Computed values

Fe6Co4NiPt (No. 12); PW91 (remark: doubtful: it includes the strain energy of another functional's geometry); energy of mixing from Fe3Co2Ni and Fe3Co2Pt in the Cmmm structure: 3.145 meV/atom
rhenium ditelluride (No. 205), bismuth on the tellurium site, 6.25% Bi; GGA-PBE; density of states within about 0.4 eV of the Fermi level: 1.066 states/eV per atom
AlPS3, 2D slab; vdW-DF2 (remark: doubtful); density of states within about 0.4 eV of the Fermi level: 0.480 states/eV per atom
SbInSeTe2, neutral tellurium on the selenium site in a sheet, 35-atom cell; HSE (remark: doubtful); ionization potential: 5.20 eV
Ga2SbBi (R3m), (11-20) surface, 11.2 Å film; PBE+D3; ionization potential: 4.28 eV
ScInAl2O6 (No. 146), neutral missing indium atom, 40-atom cell, from the pure elements; SevenNet-0 (machine-learned potential); defect formation energy: 7.15 eV
CGeSi4 (No. 44), (010) slab, 3.6 Å film; GGA-PBEsol; electron affinity: 4.21 eV
Bi3SbTe6, Pb substituting for Bi (site 1 of 3) in a sheet, 1 in 6; PBEsol+D3(BJ); work function: 5.29 eV
chalcopyrite AgAlS2 (I-42d), Co substituting for Ag, 1 in 8; GGA-PBE; net spin moment of the cell: 2 μB; largest spin moment on one atom: 1.829 μB
alumina (No. 148), (11-20) slab, 7.3 Å film; LDA; ionization potential: 7.65 eV
zinc-blende ZnSe (No. 216), (110) slab, 12.2 Å film; GGA-PBE; surface energy: 0.32 J/m² [observed: surface energy 0.6 J/m² ((110) face, fracture energy, fracture experiments)]
ordered In0.5Ga0.5P0.5As0.5 (No. 160), cadmium on the gallium site, 1 in 7; PW91 (remark: doubtful: it includes the strain energy of another functional's geometry); substitution energy: 0.64 eV